{"compound": "CaO6SrTi2", "space_group": "Amm2", "method": "revPBE", "cell volume per atom [A^3/atom]": 12}
{"compound": "Au3CuNi2Sn2", "space_group": "Amm2", "system": "-2.4% uniaxial strain along [100]", "method": "PET-OMat-S (machine-learned potential)", "cell volume per atom [A^3/atom]": 17}
{"compound": "Mg2STe3Zn2", "space_group": "Pm", "method": "PET-OMAD-S (machine-learned potential)", "cell volume per atom [A^3/atom]": 28}
{"compound": "CInScTa", "space_group": "P63mc", "system": "+1.6% biaxial strain in the (0001) plane", "method": "PET-OMAD-S (machine-learned potential)", "cell volume per atom [A^3/atom]": 17}